Computed values

formula; system; theory; remark; result
clean (10-10) surface of GaN; "C atom (in C5HF6O2; bonded to H and 2 C) of reacted hexafluoroacetylacetone (enol) (split into C5HF6O2 (on Ga and N) and H (on N)), surface coverage 1.01 nm⁻²"; r²SCAN+rVV10; other products may be lower; "bond length C-H 1.08 Å; shortest bond length C-C 1.35 Å; longest bond length C-C 1.52 Å; height above the adsorbate-free surface's top heavy atom 2.3 Å"
surface-hydroxylated m-HfO2(-111) (2.3 OH_t and 2.3 OH_br per nm²); C atom (bonded to 3 H and Si) of intact adsorbed SiMeCl3, surface coverage 0.76 nm⁻²; r²SCAN+rVV10; at best metastable, as a reacted form is lower; "bond length C-H 1.09 Å; bond length C-Si 1.85 Å; height above the adsorbate-free surface's top heavy atom 3.2 Å"
amorphous SiO2 with 4.1 OH per nm²; "C atom (in C3H7O2V; bonded to 3 H and C; one of 2 alike) of the adsorbed product of the step O-H* + O-VO(OiPr)2* → (O)2VO(OiPr)* + iPrOH (earlier: VO(OiPr)3 binds at O-H and loses OiPr as iPrOH), coverage 0.69 per nm²"; r²SCAN+rVV10; "one small patch, and a learned potential made the glass; the surface is metastable, as it has a lower form; the product may have lower forms"; "bond length C-H 1.09 Å; bond length C-C 1.51 Å; height above the adsorbate-free surface's top heavy atom 2.4 Å"
AlN(0001) with 0.75 F per top-layer Al atom; "C atom (bonded to 3 H and In; C-In 2.11 Å) of intact adsorbed InMe3, surface coverage 1.00 nm⁻²"; r²SCAN+rVV10; "the slab has an unscreened polarization field; partly dissociated, with a bond stretched by over 18%; at best metastable, as a reacted form is lower; a bond of the surface opens"; "bond length C-H 1.09 Å; height above the adsorbate-free surface's top heavy atom 3.2 Å"
hydroxylated anatase TiO2(001), with 4.7 terminal OH per nm²; "C atom (in C5H9N2, which has no bond to the surface; bonded to 3 H and N; one of 2 alike) of reacted 1,3-dimethylimidazol-2-ylidene (turned into C5H9N2 (with H from the slab, with no bond to the surface)), coverage 0.78 per nm²"; r²SCAN+rVV10; "the real surface's full reconstruction is left out; other products may be lower"; "bond length C-H 1.09 Å; bond length C-N 1.46 Å; height above the adsorbate-free surface's top heavy atom 1.9 Å"
F–Si(111) (one Si–F bond per top-layer atom); "C atom (bonded to H and 2 C; one of 3 alike) of intact adsorbed pyridine, surface coverage 0.87 nm⁻²"; r²SCAN+rVV10; an idealized termination; "bond length C-H 1.08 Å; shortest bond length C-C 1.38 Å; longest bond length C-C 1.39 Å; height above the adsorbate-free surface's top heavy atom 2.3 Å"
amorphous Al2O3 surface at a coverage of 7.2 F atoms per nm²; C atom (bonded to H and 2 C) of intact adsorbed hexafluoroacetylacetone (enol), surface coverage 0.90 nm⁻²; r²SCAN+rVV10; "one small patch, and a learned potential made the glass; the surface is metastable, as it has a lower form"; "bond length C-H 1.08 Å; bond length C-C 1.39 Å; height above the adsorbate-free surface's top heavy atom 1.6 Å"
hydroxyl-terminated wurtzite ZnO(0001) with bridging OH at a surface density of 5.6 nm⁻²; "C atom (in CH4GaO; bonded to 3 H and Ga) of the adsorbed product of the step O-GaMe2* + H2O → O-GaMe(OH)* + CH4 (earlier: GaMe3 binds at O-H and loses Me as CH4), surface coverage 0.92 nm⁻²"; r²SCAN+rVV10; "the slab has an unscreened polarization field; the product may have lower forms"; "bond length C-H 1.09 Å; bond length C-Ga 1.95 Å; height above the adsorbate-free surface's top heavy atom 3.2 Å"
surface-hydroxylated m-ZrO2(-111) (4.5 OH_br/nm²); "C atom (bonded to 3 H and N; the lower in binding energy of 2 such) of intact adsorbed 1,3-dimethylimidazol-2-ylidene, surface coverage 0.75 nm⁻²"; r²SCAN+rVV10; a bond of the surface opens; "bond length C-H 1.09 Å; bond length C-N 1.46 Å; height above the adsorbate-free surface's top heavy atom 1.7 Å"
bare Ge(100), with buckled dimers (p(2×2)); "C atom (in C4H10AlO; bonded to H, O and 2 C) of the adsorbed product of the step AlMe2(OiPr) → AlMe(OiPr)* + Me*, coverage 0.78 per nm²"; r²SCAN+rVV10; the product may have lower forms; "bond length C-H 1.10 Å; bond length C-O 1.46 Å; bond length C-C 1.51 Å; height above the adsorbate-free surface's top heavy atom 2.2 Å"
distorted cubic TaN(100) without adsorbates; "C atom (bonded to 3 H and C; one of 4 alike) of intact adsorbed SiH3(NiPr2), surface coverage 0.65 nm⁻²"; r²SCAN+rVV10; "the thin slab distorts; the surface is metastable, as it has a lower form; at best metastable, as a reacted form is lower"; "bond length C-H 1.09 Å; bond length C-C 1.53 Å; height above the adsorbate-free surface's top heavy atom 3.2 Å"
4H-SiC slab with a bare (11-20) face; C atom (bonded to 3 H and C) of intact adsorbed EtOH, surface coverage 0.93 nm⁻²; r²SCAN+rVV10; at best metastable, as a reacted form is lower; "bond length C-H 1.09 Å; bond length C-C 1.50 Å; height above the adsorbate-free surface's top heavy atom 3.4 Å"